Simulation summary

Formula  Symmetry  Functional  Remark  K_0 [GPa]  experiment
KCuTe  P-6m2  PET-OMat-S (machine-learned potential)  -  28  -
ordered CaAl0.5Ga0.5TaO5  C2  MACE-MPA-0 (machine-learned potential)  doubtful: the cell is unstable against strain in DFT  100  -
Cu2HgSiSTe2Se  Cm  PET-OMat-S (machine-learned potential)  -  48  -
InGa5Bi6  P3m1  GGA-PBEsol  -  40  -
rubidium hexafluorotantalate  Fm-3m  PET-MAD-S 1.6+D3(BJ) (machine-learned potential)  -  16  -
HfNb2Pt  P42/mmc  GGA-PBEsol  -  202  -
ordered Ta0.5Nb0.5As0.5Sb0.5  Pmm2  PET-OMAD-S (machine-learned potential)  -  153  -
PbCdBr2I2  C2/m  rVV10  -  19  -
ordered Ga0.75Al1.25AsBi  R3m  PET-OMAD-S (machine-learned potential)  -  50  -
NbRuCuAl  F-43m  DFT-LDA  -  215  -
InGa2N2As  Imm2  PET-OMAD-S (machine-learned potential)  -  113  -
Zr2Nb2CB3  Cmmm  MACE-MPA-0 (machine-learned potential)  -  238  -
BeZn3Se2Te2  Pmm2  GGA-PBEsol  -  60  -
V6Sn2O  P-3m1  MACE-MPA-0 (machine-learned potential)  doubtful: it relaxed to a cell whose proportions differ from the given one's by over 8%  113  -
Mg2AgAlSe4  I-42m  HISS  -  54  -
cotunnite-type calcium fluoride  -  r2SCAN meta-GGA  -  88  bulk modulus = 74 GPa (α-PbCl2 type, high-pressure phase, extrapolated to zero pressure)
Cs2CdCl2Br2  I4/mmm  PBE0  -  16  -
Y2Sc3AgSe8  R3m  MACE-MPA-0 (machine-learned potential)  -  51  -
Cd2VO4  C2/m  MACE-MPA-0 (machine-learned potential)  -  108  -
MgHfZn  P4/nmm  N12  -  75  -
Lu3AlN  Pm-3m  GGA-PBEsol  -  106  -
HfTaGa  Ima2  GGA-PBEsol  -  165  -
InYAuAg  F-43m  PET-OMAD-S (machine-learned potential)  -  91  -
MgZnSiS4  Imma  BEEF-vdW  -  78  -
Cu2HgSnSTe3  Cm  PET-OMat-S (machine-learned potential)  -  46  -
Ti2AgAl3  P3m1  GGA-PBEsol  -  105  -
SrFeIrP2  I-4m2  HSE06 hybrid DFT  -  104  -
InGa2Si  Pmmm  GGA-PBEsol  -  59  -
KScIn2I5Cl  P1  GGA-PBEsol  -  12  -
WTiMo2S8  P-6m2  rVV10  -  56  -
HfZr2Co6Sn3  Immm  PET-OMat-S (machine-learned potential)  -  145  -
Hf2CrN3  Immm  GGA-PBEsol  -  264  -